Computed values

| Crystal | Space group | Theory | Remark | Result |
|---|---|---|---|---|
| sulvanite (Cu3VS4) | - | PBEsol | without LO-TO splitting | highest optical phonon frequency at Γ 451 cm-1 |
| SnHgSe2 | No. 8 | PET-OMat-S+D3(BJ) (machine-learned potential) | - | volume per atom 27 Å3/atom |
| SrLaC12 | No. 123 | rev-vdW-DF2 | - | volume per atom 14 Å3/atom |
| Pr5NiPb3 | No. 193 | PBE | - | a-axis lattice constant 9.569 Å; c 6.996 Å |